Computed values

We ran PBEsol on the (001) surface of CaMnF6 (Fm-3m) (4.0 Å film) and found that its highest spin moment of any atom is 2.641 μB.
When molybdenum at the niobium position (Mo_Nb) (12-fold site) in Nb₅Te₄ (I4/m) (1 out of 15) is calculated with r2SCAN (remark: doubtful: the cells may differ in a second way, such as a distortion that only some of them made, so their differences needn't come from the stated change), the average DOS within approximately ±0.4 eV of the Fermi level is 0.412 states/eV per atom.
We ran LDA on Se substituting for Te (next to 6 Te) in PbTe3 (P4/nmm) (1 in 24) and found that its average DOS within approximately ±0.4 eV of the Fermi level is 0.446 states/eV per atom.
When Li substituting for Zn in ZrZnInAl (Pmmm) (1 in 8) is calculated with r2SCAN, the average DOS within approximately ±0.4 eV of the Fermi level is 0.270 states/eV per atom.
We ran HSE06 on the (100) surface of CaBe2N2 (I4/mcm) (8.3 Å film) and found that its conduction band minimum below the vacuum level is 2.50 eV.
We ran HISS on a (0001) slab of Ta₂W (P3̄m1) (8.5 Å slab) and found that its work function Φ is 3.82 eV.
We ran r2SCAN on a neutral Ga vacancy in LaGa2Ge2 (P-3m1) (30-atom cell) and found that its average DOS within approximately ±0.4 eV of the Fermi level is 0.278 states/eV per atom.
We ran HISS on a (001) slab of TaRh₂ (Pnma) (16.5 Å slab) and found that its calculated band-gap energy is 0.00 eV.
When nitrogen at the sulfur position (N_S) (site 1 of 2) in ordered Hf₀.₇₅Zr₀.₂₅S₀.₅Se₁.₅ (P3m1) (1 out of 8) is calculated with HSE06+D3(BJ), the calculated largest gap near E_F is 0.824 eV and the calculated electronic gap between occupied and empty levels is 0.000 eV.
We ran PBEsol+SOC on SmCrO₄ (I4₁/amd) and found that its highest spin moment of any atom is 5.158 μB and its magnitude of the largest atomic orbital magnetic moment is 2.144 μB.
When Ga2Al3O8 (C2/m) is calculated with PBEsol, the ΔE_f is -2.44 eV/atom.
We ran HSE06 on LaBrI2 (P21/m) and found that its calculated band-gap energy is 3.46 eV.
When Ba4CaZn (P4/mmm) is calculated with HSE06, the cell volume per atom is 52.2 Å³/atom.
We ran PBEsol on Au3In4Sb2 (P3m1) (remark: doubtful) and found that its average DOS within approximately ±0.4 eV of the Fermi level is 0.351 states/eV per atom.
We ran PBEsol on a (110) slab of TaNbMoMn (F4̄3m) (8.8 Å slab) and found that its average DOS within approximately ±0.2 eV of the Fermi level is 0.988 states/eV per atom.
We ran MACE-MPA-0 (machine-learned potential) on Ta₄AlSi (I422) and found that its B_0 is 223 GPa.